r²SCAN+rVV10 predicts that a freestanding (101)-oriented tetragonal HfO2 (P42/nmc) thin film with a thickness of 6 cation layers (indexed on a 3.6 × 3.6 × 5.2 Å cell, bare, doped with 1 Zr for Hf per 45 Å² cell, dopants in the outermost cation layer) (remark: not checked against measurements; the doped film is only metastable) has a solution energy (taking up monoclinic ZrO2 and giving off monoclinic HfO2) of -0.192 eV per Zr and a change in the vacuum level difference across the slab relative to the undoped slab (surface closer to the dopants minus surface farther away) of -0.03 eV.